DFT results

When a B(Si) center in hafnon (HfSiO4) (with the pure elements as reservoirs) is calculated with rev-vdW-DF2 with HSE06 band edges (remark: not checked against measurements), the ΔHf (EF = E_VBM + Eg/2) is 1.56 eV and the favoured charge state with the Fermi energy at the middle of the band gap is -1 e.